| compound | space group | case | functional | computed band gap [eV] | observed |
|---|---|---|---|---|---|
| HgSe | P3221 | +2.4% uniaxial strain along [1-100] | hybrid DFT (HSE06) | 2.10 | unstrained HgSe (F-43m): band gap = 0.0 eV (zero-gap material) |